| Compound | Space group | Case | Functional | Remark | Result |
|---|---|---|---|---|---|
| reaction of SiH2Cl2 with SiH4 to form SiH3SiH2Cl and HCl in the gas phase | - | - | r2SCAN-D4//ωB97X-D3(BJ) | not checked against measurements | ΔH_rxn at 298 K 95.7 kJ/mol |
| α-cristobalite SiO2(101) with 4.9 single silanols per nm² | - | reaction O-HfCl2(OH)* + H2O → O-HfCl(OH)2* + HCl (co-reactant's ligand exchange; following O-H* + HfCl4 → O-HfCl3* + HCl and then O-HfCl3* + H2O → O-HfCl2(OH)* + HCl; the grafted Hf is bonded to one O and one OH of the surface), 1.63 nm² cell | r2SCAN+rVV10 | this method missed its lab check on barriers | activation barrier from the adsorbed state 0.99 eV; ΔE‡ measured from the infinitely separated reactants 0.07 eV; activation energy of the reverse reaction starting from the adsorbed products 0.12 eV; ΔE‡_overall, largest rise from any state to a subsequent one, desorption step included 1.22 eV |
| dissociation of adsorbed CH3CH2C(O)CHCHCHCH into adsorbed CH3CH2C(O)CCHCHCH and H on Co(0001) | - | - | r2SCAN+rVV10//rev-vdW-DF2 | not checked against measurements | ΔE_rxn (species adsorbed separately) -0.18 eV |
| V_O defect in amorphous Ga-Zn oxide, Ga/Zn = 2/1 | - | number of atoms: 168, sample index: 5 | HSE06 + transition-state theory with r2SCAN prefactors | a learned potential made the glass; not checked against measurements; a lower path may be missing | log10 of the defect diffusion coefficient in cm²/s for charge state +2 at 100 °C -21.2; log10 of the defect diffusion coefficient in cm²/s for charge state +2 at 200 °C -17.3; log10 of the defect diffusion coefficient in cm²/s for charge state +2 at 300 °C -14.8; log10 of the defect diffusion coefficient in cm²/s for charge state +2 at 400 °C -13.1 |
| the reaction CH3CH2CH2CH2* → CH3CH2CH2CH* + H* on Al/Rh-terminated RhAl(110) | - | - | r2SCAN+rVV10//rev-vdW-DF2 | not checked against measurements | ΔE_rxn (species adsorbed separately) 0.16 eV |
| single Ne atom on a pristine freestanding 1H-MoS2 monolayer | - | in its well within the opening | HSE06-D3(BJ) on r2SCAN+rVV10 geometries | - | computed E_LUMO − E_HOMO at Γ (81 sheet atoms per periodic cell) 1.34 eV |
| the gas-phase reaction ZrCp(OtBu)3 → ZrCp(OtBu)2 + OtBu | - | - | PBE0-D3(BJ) | not checked against measurements | BDE_298 436.3 kJ/mol; reaction entropy at 298 K and 1 bar 196 J/(mol K) |
| Re3B | Cmcm | r2SCAN structure, axes a < c < b | r2SCAN + Boltzmann transport with a constant mean free path | this method missed its lab check; so anisotropic that a polycrystal's value can lie far from the mean | low-field Hall coefficient R_0 for H ∥ a at T = 295 K -2.26 ×10⁻¹⁰ m³/C; ordinary R_H (B ∥ b, B → 0, 295 K) -0.009 ×10⁻¹⁰ m³/C; ordinary part of the weak-field Hall coefficient at 295 K for H//c (R_H < 0 if electron-like) -1.52 ×10⁻¹⁰ m³/C; ordinary ⟨R_H⟩ (295 K, B → 0, orientation average) -1.26 ×10⁻¹⁰ m³/C |
| YCu4In intermetallic | F-43m | relaxed using the r2SCAN functional | PBEsol + Boltzmann transport with a constant mean free path | not checked against measurements; its Fermi surface is small, so slight doping could change this greatly | Δρ_⊥/ρ_0 (orbital, averaged over three axes, Bλ = 100 T·nm) 4.1 %; Δρ_⊥/ρ_0 (orbital, averaged over three axes, Bλ = 1000 T·nm) 230 %; longitudinal orbital magnetoresistance Δρ/ρ at Bℓ = 100 T nm, averaged over three axes 0.25 %; longitudinal orbital magnetoresistance Δρ/ρ at Bℓ = 1000 T nm, averaged over three axes 3.0 % |
| the reaction Ru(dmbd)(CO)2* → Ru(dmbd)(CO)* + CO* on Al-terminated RuAl(100) | - | dmbd: 2,3-dimethylbutadiene | optB88-vdW//rev-vdW-DF2 | this method puts whole depositions too far uphill | ΔE_rxn (species adsorbed separately) -0.12 eV |
| (30-35) twinning boundary in the WC-type phase of TaN | - | - | LAK + Landauer transport | the same calculation in r2SCAN missed its lab check on pure metals' clean boundaries; a lower structure may exist; sensitive to the cell, as the crystal has few channels | resistance-area product 138 fΩ m²; electron reflection coefficient R (mean) 75.3 %; area-normalised Landauer conductance, G/A 0.005469 ×10¹⁵ S/m² |
| aqueous cleavage of the Si-Si bond of SiH(OH)-SiH2 in the ring SiH(OH)(SiH2)3 (a cluster model of amorphous silicon) by water | - | microsolvated by 3 additional waters, in pure water, direct adduct-free channel | DLPNO-CCSD(T)/CBS//B3LYP-D4 plus ωB97M-V/SMD solvation | this method missed its lab check | Gibbs free energy of association of the separated reactants into the reactant complex at 25 °C 18.3 kJ/mol; free-energy barrier from the infinitely separated reactants to the first TS at 25 °C (Si–O bond formation, Si–Si bond rupture and H transfer) 75.3 kJ/mol; Gibbs free energy of the intermediate (bond cleaved, new group on the central atom) relative to the separated reactants at 25 °C 37.5 kJ/mol; G_rel of the 2nd TS (2 H transfers, T = 25 °C, zero at isolated reactants) 41.4 kJ/mol; G(product complex) − G(separated reactants) at 25 °C -122.9 kJ/mol |
| molybdenum nitride (MoN) | Pnma | cobalt-for-molybdenum substitution | DFT-r2SCAN | not checked against measurements; the perfect host can distort, which makes this less sure | dissolution energy of Co with elemental bulk Co and Mo as reference states 1.22 eV |
| h-BN-like Al0.67Sc0.33N with 8.33% B substitution on the cation sublattice, layers constrained to be planar | - | epitaxially strained to the (0001) plane of the wurtzite phase at -2% biaxial strain, single Al28Sc16B4N48 SQS | DFT-r2SCAN | not checked against measurements | ΔE relative to the wurtzite film 274.3 meV per formula unit |
| amorphous InGaZnO4 of low density (4.75 g/cm³) | - | O atom (neighbours Ga at 1.81 Å (which has 4 O), Zn at 2.03 Å (4 O), In at 2.12 Å (4 O); 3.02 Å from the defect) at an O vacancy holding one H (charge +1; as H on metal; the missing O was bonded to 1 In and 2 Ga; nearest metals In at 2.0 Å, Ga at 2.7 Å, Ga at 2.9 Å, Zn at 3.2 Å and Zn at 3.3 Å) | HSE06 on r2SCAN geometries | such values missed their lab check; a learned potential made the glass; includes a lasting rearrangement of the glass | C_Q(¹⁷O) 5.47 MHz; EFG asymmetry parameter η 0.32 |
| a free-standing (001) film of 6 cation layers cut from polar orthorhombic (Pca21) Hf0.5Zr0.5O2 | - | polar axis c, Hf and Zr in alternate planes, with 1 × (O replaced by NH) on each face per 26 Å² cell, faces named by its polarization as cut | r2SCAN+rVV10 | not checked against measurements; the film left that phase as it relaxed, and what it became depends on the search | average cation–NH bond length for 2-fold coordinated NH on the negative polar surface 2.12 Å; average Bader charge of NH coordinated to 2 cations on the negatively polarized surface -1.17 e; mean d(M–O_2c) at the P⁻ surface 2.03 Å; mean Bader charge on O atoms coordinated to 2 cations on the negatively poled surface -1.29 e; mean d(M–O_3c) at the P⁻ surface 2.05 Å; mean Bader charge on O atoms coordinated to 3 cations on the negatively poled surface -1.28 e |
| IrHF5 adsorbed on Al/Ir-terminated IrAl(110) | - | - | optB88-vdW//rev-vdW-DF2 | the same calculation in rev-vdW-DF2 missed its lab check; some starts fell apart, so it may be short-lived | E_form (ref. Ir(s), HF(g), H2(g)) 0.00 eV |
| amorphous oxide with a metal composition of In:Ga:Zn = 1:3:6 | - | O atom (bonded to 3 Zn; 3.12 Å from the defect) at an O vacancy (charge +2; the missing O was bonded to 1 Ga and 2 Zn; nearest metals Ga at 1.8 Å, Zn at 2.6 Å, Zn at 3.0 Å, Zn at 3.3 Å and Zn at 3.5 Å) | DFT-r2SCAN | not checked against measurements; a learned potential made the glass; includes a lasting rearrangement of the glass; without the cell's charged background, about 0.2 eV higher per unit of positive charge; with the core hole its sign may differ | initial-state ΔBE(O 1s) vs. the O mean in the defect-free film -0.56 eV; O 1s BE shift (initial state only, same atom, defective minus pristine) -0.27 eV |
| gaseous SnMe3(tBu) | - | name: (tert-butyl)trimethyltin | ωB97M-V//ωB97X-D3(BJ) | not checked against measurements | vertical ionization potential 8.51 eV; adiabatic ionization energy 7.58 eV |
| In2O3 (Ia-3) doped with tungsten to 9.5×10²⁰ cm⁻³ (3.12% of the indium sites) | - | periodically repeated neutral dopants, site with 6 O neighbors and point symmetry 2, r2SCAN lattice constants of the pristine host, no SOC | HSE06 on r2SCAN geometries | not checked against measurements; another form is close in energy, and other methods may prefer it | electron Fermi energy referenced to the conduction band edge 1.203 eV |
| pristine CoSi2(111) terminated by a complete Si–Co–Si triple layer | - | C atom (bonded to 2 H and 2 C) of intact adsorbed EtCOOH, surface coverage 0.91 nm⁻² | PBEsol ΔSCF on r2SCAN+rVV10 geometries | not checked against measurements; at best metastable, as a reacted form is lower; the hole is probably overscreened in this small cell; a charge-transfer final state, so the main line may lie higher | core-level C 1s binding-energy shift (relative to C bonded to 2 H and 2 C in gaseous EtCOOH, after adding the adsorbate-free surface's work function) -0.16 eV |
| tetragonal (P42/nmc) HfO2 doped with 6.25 at.% Si (cation basis) | - | 0 GPa, Hf30Si2O64 quasirandom supercell, single configuration | DFT-HSE06 | not checked against measurements; the tetragonal cell is distorted, and is tetragonal only on average | short lattice constant of the pseudocubic cell 5.038 Å; b_pc (a_pc ≤ b_pc ≤ c_pc) 5.056 Å; longest pseudocubic lattice parameter 5.205 Å |
| gas-phase dissociation WCp(CO)2(NO)⁻ → W(CO)2(NO)⁻ + Cp | - | - | ωB97M-V//ωB97X-D3(BJ) | not checked against measurements; a ground state's spin is unsure; spin-contaminated | dissociation energy (T = 0 K) 4.75 eV |
| gaseous BuPO3H2 | - | name: butylphosphonic acid | ωB97M-V//ωB97X-D3(BJ) | more diffuse functions might bind the anion more; the ion is at best metastable | H 1s character of the excess-electron orbital in the relaxed anion 26 %; O 2p character of the excess-electron orbital in the relaxed anion 5 %; excess-electron orbital weight outside the occupied free-atom shells (relaxed anion) 62 %; rms radius of the anion orbital holding the extra electron after geometry relaxation 3.1 Å |
| an isolated pair of neutral H and Ne atoms | - | lowest electronic state found, relative to the separate atoms | scalar-relativistic Hartree-Fock | not checked against measurements | pair potential V(r) at r = 2 Å 0.205 eV; pair potential V(r) at r = 2.2 Å 0.107 eV; pair potential V(r) at r = 2.4 Å 0.055 eV |
| amorphous oxide with a metal composition of In:Ga:Zn = 2:2:1 | - | 14 Zn atoms, quenched structure 7, no defects | DFT-r2SCAN | not checked against measurements; a learned potential made the glass | average initial-state Zn 1s binding energy shift of the 11 atoms coordinated by 4 O, relative to the average over all Zn atoms 0.01 eV |
| gas-phase reaction [Pb(OMe)2]2 → 2 Pb(OMe)2 | - | - | a collision-limit estimate on ωB97M(2)//PBE0-D3(BJ) | not checked against measurements | log10 of the upper limit to the high-pressure-limit rate constant (s⁻¹) at 200 °C 0.4; log10 of the upper limit to the high-pressure-limit rate constant (s⁻¹) at 300 °C 3.7; log10 of the upper limit to the high-pressure-limit rate constant (s⁻¹) at 400 °C 6.1 |
| isolated Ca⁰–Sn⁰ atom pair | - | head-on approach along the lowest potential curve found, at the stated c.m. energy | scalar-relativistic CCSD(T) | not checked against measurements | minimum interatomic separation R_min in a collision at 1 eV 2.317 Å; minimum interatomic separation R_min in a collision at 3 eV 2.124 Å; minimum interatomic separation R_min in a collision at 10 eV 1.768 Å; minimum interatomic separation R_min in a collision at 30 eV 1.456 Å; minimum interatomic separation R_min in a collision at 100 eV 1.131 Å; minimum interatomic separation R_min in a collision at 300 eV 0.847 Å |
| Ru | P63/mmc | Co on Ru's site | PBEsol on r2SCAN geometries | not checked against measurements | impurity formation energy of Co with μ_Co = E_bulk(Co) 0.38 eV |
| 4H-CSi | - | cobalt-for-silicon substitution, 4H polytype, charge -2, spin 3/2, on the hexagonal site of Si, about C3v symmetry, nucleus: Si with 4 C at 1.83 to 1.90 Å, 3.07 Å from the atom with the most spin, mean of 3 alike | DFT-HSE06 | the isotropic part lacks core polarization | ²⁹Si A-tensor principal component of least magnitude -1.93 MHz; ²⁹Si A-tensor principal component of second-largest magnitude -2.24 MHz; largest-magnitude principal component of A(²⁹Si) -3.29 MHz |
| otherwise H-terminated Si(110) | - | band of the twist of SiH2 bonded to Cl and Si (one mode per cell) at the reacting site before the step SiH2Cl* → SiH* + HCl(g) (at two bonded surface atoms (Si-SiH2Cl and Si-H)), in-plane cell area of 1.3 nm² | rev-vdW-DF2 | not checked against measurements | per-cell infrared absorption intensity for light polarized normal to the surface 0.1 km/mol |
| single Hf atom on free-standing ML 1H-WS2 with an in-plane S divacancy, both vacancies in the top face at adjacent sites | - | - | RPBE on r2SCAN+rVV10 geometries | not checked against measurements; from below, a trap on the path costs more to leave | ΔE‡ for downward passage through the sheet, relative to the landing site on the upper face 4.82 eV; permeation barrier through the sheet from the lower side, relative to the adsorption site where the atom lands 1.34 eV |